non-crystalline SiO2 with 4.1 surface OH groups per square nanometer, bis(cyclopentadienyl)ruthenium adsorbed on a full inhibitor layer of trimethoxy(propyl)silane (bound by Si(nPr)(OMe)3 + H* → SiC5H13O2* + CH4O; 2.8 per nm²), simulation cell cross-section 1.45 nm² by transition-state theory on optB88-vdW//r²SCAN+rVV10 (remark: not checked against measurements; one patch of a glass that a learned potential made; the slab has a lower form; with estimated vibrations) -> Arrhenius activation energy for molecular desorption (250 °C) 0.58 eV, base-10 logarithm of the rate constant for desorption of the intact molecule in s⁻¹ at 150 °C 9.3, base-10 logarithm of the rate constant for desorption of the intact molecule in s⁻¹ at 250 °C 10.7, base-10 logarithm of the rate constant for desorption of the intact molecule in s⁻¹ at 350 °C 11.6
amorphous Si3N4 with 4.3 NH2 and 4.3 NH per nm², H2O adsorbed on a full inhibitor layer of acetylacetone (enol) (bound by Hacac + NH2* → C5H7O2* + NH3; 3.4 per nm²), 1.16 nm² cell by transition-state theory on HSE06-D3(BJ)//r²SCAN+rVV10 (remark: r2SCAN+rVV10 missed its lab check on layers' densities and losses; one patch of a glass that a learned potential made; the slab has a lower form) -> Arrhenius activation energy for molecular desorption (250 °C) 0.26 eV, base-10 logarithm of the rate constant for desorption of the intact molecule in s⁻¹ at 150 °C 12.2, base-10 logarithm of the rate constant for desorption of the intact molecule in s⁻¹ at 250 °C 12.8
bare Ru(0001), tetrakis(dimethylamido)molybdenum adsorbed, 1.01 nm² cell by transition-state theory on rev-vdW-DF2//r²SCAN+rVV10 (remark: this method missed its lab check on desorption; crowded by its periodic images) -> Arrhenius activation energy for molecular desorption (250 °C) 3.71 eV, base-10 logarithm of the rate constant for desorption of the intact molecule in s⁻¹ at 150 °C -21.3, base-10 logarithm of the rate constant for desorption of the intact molecule in s⁻¹ at 250 °C -12.9, base-10 logarithm of the rate constant for desorption of the intact molecule in s⁻¹ at 350 °C -7.2, base-10 logarithm of the rate constant for desorption of the intact molecule in s⁻¹ at 450 °C -3.0
W (110), bare, MoCl5 adsorbed on a full inhibitor layer of 1-hexyne (bound by BuCCH → C6H9* + ½ H2; 5.4 per nm²), less one molecule per cell,, simulation cell cross-section 1.48 nm² by transition-state theory on optB88-vdW//r²SCAN+rVV10 (remark: not checked against measurements; the adsorbed precursor is ionized, so this holds only at about one per cell; with estimated vibrations) -> Arrhenius activation energy for molecular desorption (400 °C) 1.16 eV, base-10 logarithm of the rate constant for desorption of the intact molecule in s⁻¹ at 250 °C 5.6, base-10 logarithm of the rate constant for desorption of the intact molecule in s⁻¹ at 400 °C 8.2, base-10 logarithm of the rate constant for desorption of the intact molecule in s⁻¹ at 550 °C 9.7